Calculated properties

[PBE] SrTi2B2O7 in R32: magnetic moment = 0.17 Bohr magnetons per atom
[PBEsol] NiCu, (100) film, about 8 Å thick ({111} on the underlying cubic axes), with Ag for the outermost Cu (remark: doubtful): magnetic moment = 0.15 Bohr magnetons per atom
[revPBE] rutile VO2: magnetic moment = 0.33 Bohr magnetons per atom
[RPBE] B19 AuTi(110) surface in Pmma, d_slab = 6.1 Å: magnetic moment = 0.35 Bohr magnetons per atom